compound  symmetry  functional  E_coh (AFQMC) [eV atom⁻¹]  relative correlation contribution to the cohesive energy [%]  experimental value
rock salt barium sulfide  -  AFQMC on cohesion (with the RPA's size correction)  4.898  28  cohesive energy = 226 kcal/mol (298 K)
ordered Sr0.75Ca0.25S  Cmmm  AFQMC on cohesion (with the RPA's size correction)  4.832  27  -
MgSnP2  I-42d  AFQMC on cohesion (with the RPA's size correction)  3.432  47  -
Ra2HCl2F  P4/nmm  AFQMC on cohesion (with the RPA's size correction)  4.147  24  -
Li2BaSe2  I4/mmm  AFQMC on cohesion (with the RPA's size correction)  3.878  30  -
CaMg3O4  Cmmm  AFQMC on cohesion (with the RPA's size correction)  5.18  32  -
CuAlSeS  I2_12_12_1  AFQMC on cohesion (with the RPA's size correction)  4.127  40  -
In2AlPS3  Cm  AFQMC on cohesion (with the RPA's size correction)  3.813  40  -
ilmenite-type cadmium metagermanate  -  AFQMC on cohesion (with the RPA's size correction)  4.353  46  -
MgBe2P2  P-3m1  AFQMC on cohesion (with the RPA's size correction)  3.73  37.8  -
BaZn2O3  Immm  AFQMC on cohesion (with the RPA's size correction)  4.24  41  -
ZrNF  R-3m  AFQMC on cohesion (with the RPA's size correction)  6.588  35  -
KInO2  R-3m  AFQMC on cohesion (with the RPA's size correction)  4.10  46  -
double perovskite Ba2InSbO6  -  AFQMC on cohesion (with the RPA's size correction)  5.02  43.2  -
CdSc2O4  Fd-3m  AFQMC on cohesion (with the RPA's size correction)  6.009  33  -
Ba5SrO6  C2/m  AFQMC on cohesion (with the RPA's size correction)  5.11  40  -
SrZn2O3  Immm  AFQMC on cohesion (with the RPA's size correction)  4.23  40  -
anti-La2O3-type magnesium nitride  -  AFQMC on cohesion (with the RPA's size correction)  3.669  46  Mg3N2 (Ia-3): cohesive energy = 439.58 kcal/mol (0 K)
ordered Ga0.75Al0.25N  Pm  AFQMC on cohesion (with the RPA's size correction)  4.90  42.4  -
Li4Sr3Ge2N6  C2/m  AFQMC on cohesion (with the RPA's size correction)  3.977  49  -
NaCaIrH6  F-43m  AFQMC on cohesion (with the RPA's size correction)  3.34  32  -
KGe2N3  Cmc2_1  AFQMC on cohesion (with the RPA's size correction)  4.19  52.5  -
LiAgF2  R-3m  AFQMC on cohesion (with the RPA's size correction)  3.65  37  -
thortveitite-type indium disilicate  -  AFQMC on cohesion (with the RPA's size correction)  5.626  34  -